[HSE06 + SOC] hexagonal Na3Bi (P63/mmc), electrons: thermopower at 600 K for a doping level of 1e+18 cm⁻³ = -53 μV/K, thermopower at 600 K for a doping level of 1e+19 cm⁻³ = -86 μV/K, thermopower at 600 K for a doping level of 1e+20 cm⁻³ = -41 μV/K
[r²SCAN+rVV10] AgMg2AlSe4 (I-42m), calculated at 300 K: third- to second-order force ratio F3/F2 in percent at classical thermal displacements = 21, percent of heat-carrying phonon scattering due to four-phonon processes = 25, wave-like tunneling share of κL in percent = 4
[r²SCAN+rVV10 and r²SCAN] Sr3GeO (Imma): electron–LO-phonon coupling constant αe = 0.448, stabilisation energy of the electron polaron = 11 meV, conduction-band polaron mass = 0.16 m0, Frohlich coupling strength for holes = 0.435, binding energy E_pol of a hole polaron = 11 meV, m_pol (holes) = 0.14 m0
[r2SCAN] ScRh2Al (Fm-3m): highest phonon energy ħω_max = 48 meV
[r²SCAN+U] MgNiO3 (R-3): heat of formation = -1.7 eV/atom
[r²SCAN+U] MgMn2V2O8 (Amm2), calculated at 600 K: phonon thermal conductivity = 1.9 W/mK, kL (no isotope scattering) = 1.9 W/mK, lattice thermal conductivity of a polycrystal with 100 nm grains = 1.7 W/mK, lattice component of thermal diffusivity = 0.62 mm²/s, isochoric heat capacity Cv = 3.05 MJ/(m³ K), heat-capacity-weighted anharmonic linewidth-to-frequency ratio in percent = 7.3
[r²SCAN + SOC] BaSrHfZrO6 (P21), holes: thermopower at 900 K for a doping level of 1e+18 cm⁻³ = 874 μV/K, thermopower at 900 K for a doping level of 1e+19 cm⁻³ = 676 μV/K, thermopower at 900 K for a doping level of 1e+20 cm⁻³ = 478 μV/K, thermopower at 900 K for a doping level of 1e+21 cm⁻³ = 279 μV/K
[r²SCAN + SOC] AgIn5Se8 (P-42m), mobile holes (h⁺) (remark: The undoped crystal's own electrons and holes change the coefficient by 10 μV/K or more up to 10¹⁸ per cm³ at 600 K and up to 10¹⁹ at 900 K, and the second set's often at heavier doping and lower temperature too. Those values, of which some even have their sign reversed, hang on the gap, and on giving electrons and holes the same relaxation time. r2SCAN usually makes a gap too narrow. HSE06 gives these bands a gap of 1.19 eV): thermopower at 300 K for a doping level of 1e+18 cm⁻³ = 686 μV/K, thermopower at 300 K for a doping level of 1e+19 cm⁻³ = 487 μV/K, thermopower at 300 K for a doping level of 1e+20 cm⁻³ = 289 μV/K, thermopower at 300 K for a doping level of 1e+21 cm⁻³ = 98 μV/K
[r2SCAN] SrCa2O3 (P-3m1): highest lattice vibrational frequency = 536 cm⁻¹, highest Γ-point LO phonon wavenumber = 536 cm⁻¹, centroid of the phonon DOS = 267 cm⁻¹, Debye temperature θD from the average phonon frequency = 513 K, largest gap in the phonon spectrum = 0 cm⁻¹, zero-point energy correction = 49.7 meV/atom
[r2SCAN] tetragonal Na3SbS4 (P-421c) (remark: signs depend on the cell's orientation): ionic Pockels tensor component r63^ion = 1.50 pm/V, ionic Pockels tensor component r41^ion = 0.00 pm/V
[r2SCAN] InAlRuO6 (P-31c), at 600 K (remark: metallic, and in good metals electrons carry most of the heat; the lattice part leaves out scattering by electrons, so may be too high): phonon thermal conductivity = 4.5 W/mK, kL (no isotope scattering) = 4.5 W/mK, lattice thermal conductivity of a polycrystal with 100 nm grains = 3.5 W/mK, lattice component of thermal diffusivity = 1.3 mm²/s, isochoric heat capacity Cv = 3.51 MJ/(m³ K), heat-capacity-weighted anharmonic linewidth-to-frequency ratio in percent = 3.2
[r²SCAN + SOC] MgSi2B12 (Pnma), holes: thermopower at 900 K for a doping level of 1e+18 cm⁻³ = 736 μV/K, thermopower at 900 K for a doping level of 1e+19 cm⁻³ = 537 μV/K, thermopower at 900 K for a doping level of 1e+20 cm⁻³ = 339 μV/K, thermopower at 900 K for a doping level of 1e+21 cm⁻³ = 144 μV/K
[r²SCAN+rVV10] copper tungsten selenide (I-42m), calculated at 600 K: lattice thermal conductivity along the a axis = 2.8 W/mK, b-axis lattice thermal conductivity = 2.8 W/mK, κph ∥ c = 0.64 W/mK
[r2SCAN] Ba3Ga2Al3 (P63/mmc): pressure derivative of the highest mode frequency = 14.1 cm-1/GPa, Grüneisen parameter of the highest-frequency mode = 1.98, lowest mode Grüneisen constant from 50 cm-1 upwards = 0.84, B0 = 39 GPa
[HSE06 + SOC] γ-palladous chloride, mobile holes (h⁺): maximum PF/τ at 300 K = 7.4 ×10¹⁰ W/(m K² s), maximum PF/τ at 600 K = 23 ×10¹⁰ W/(m K² s), maximum PF/τ at 900 K = 34 ×10¹⁰ W/(m K² s)
[r2SCAN] Sr2CuZn2P3 (P63/mmc), calculated at 300 K: phonon thermal conductivity = 5.9 W/mK, kL (no isotope scattering) = 6.0 W/mK, lattice thermal conductivity of a polycrystal with 100 nm grains = 3.9 W/mK, lattice component of thermal diffusivity = 3.1 mm²/s, isochoric heat capacity Cv = 1.88 MJ/(m³ K), heat-capacity-weighted anharmonic linewidth-to-frequency ratio in percent = 2.0
[r2SCAN] Ni3Sn-type Mn3Sn: Mn-projected mean phonon frequency = 162 cm⁻¹, Sn-projected mean phonon frequency = 126 cm⁻¹
[HSE06] ErCuPb (P63mc), mobile holes (h⁺): thermopower at 600 K for a doping level of 1e+18 cm⁻³ = -19 μV/K, thermopower at 600 K for a doping level of 1e+19 cm⁻³ = -19 μV/K, thermopower at 600 K for a doping level of 1e+20 cm⁻³ = -19 μV/K, thermopower at 600 K for a doping level of 1e+21 cm⁻³ = 1 μV/K
[r2SCAN] Ba2Ag2TeSeF2 (P4mm) (remark: signs depend on the cell's orientation): clamped-ion electro-optic coefficient r13 = -0.36 pm/V, clamped-ion electro-optic coefficient r51 = -0.46 pm/V, clamped-ion electro-optic coefficient r33 = -0.22 pm/V
[r2SCAN] ZnMnSe2 (P3m1), calculated at 300 K: lattice thermal conductivity along the a axis = 11 W/mK, b-axis lattice thermal conductivity = 11 W/mK, κph ∥ c = 10 W/mK
[r²SCAN + SOC] scandium(III) carbonate (I213), conduction electrons (remark: The electrons are so heavy that they may hop rather than move in bands, which the calculation assumes): thermopower at 300 K for a doping level of 1e+18 cm⁻³ = -811 μV/K, thermopower at 300 K for a doping level of 1e+19 cm⁻³ = -613 μV/K, thermopower at 300 K for a doping level of 1e+20 cm⁻³ = -414 μV/K, thermopower at 300 K for a doping level of 1e+21 cm⁻³ = -219 μV/K
[r2SCAN] SrCu(OH)4·H2O (P2/c): O rms displacement from equilibrium along a, ⟨u_a²⟩^(1/2), at 298 K = 0.122 Å, rms displacement u_rms of O along [010] at T = 298 K = 0.117 Å, u_rms,∥c(O, 298 K) = 0.138 Å, H rms displacement from equilibrium along a, ⟨u_a²⟩^(1/2), at 298 K = 0.166 Å, rms displacement u_rms of H along [010] at T = 298 K = 0.180 Å, u_rms,∥c(H, 298 K) = 0.231 Å
[r2SCAN] wurtzite gallium monoarsenide (remark: signs depend on the cell's orientation): electro-optic tensor element r33 = -2.74 pm/V, electro-optic tensor element r51 = 0.85 pm/V, electro-optic tensor element r13 = 0.84 pm/V
[r2SCAN] SmZnPO (R-3m): u_rms,∥c(O, 298 K) = 0.075 Å, r.m.s. amplitude of thermal vibration of O transverse to the c-axis at T = 298 K = 0.079 Å